Simulation summary

Ag1 Cu2 P1 Se4 (Pmn21)
functional: r2SCAN
formation energy per atom: -0.2 eV atom⁻¹

Ir1 Pt1 Re6 (P-6m2)
functional: r2SCAN
cell volume per atom: 15 Å^3/atom

Cu3 Mg2 Zn1 (R-3m)
functional: the RPA on formation and cohesion (on r2SCAN's orbitals)
ACFDT-RPA formation energy: -0.16 eV atom⁻¹
E_coh (RPA): 2.43 eV atom⁻¹

Ag1 La1 O2 (R-3m)
functional: Boltzmann equation in r2SCAN
highest-to-lowest directional ratio of lattice thermal conductivity κl at 300 K obtained by solving the BTE with r2SCAN force constants: 1.20
lowest principal lattice thermal conductivity at 300 K from the phonon Boltzmann equation with r2SCAN force constants: 7.70 W/(m·K)
average frequency-normalised phonon broadening at 300 K at the r2SCAN level: 2.7 %
directionally averaged lattice thermal conductivity κL at 300 K from the r2SCAN phonon BTE: 8.21 W/(m·K)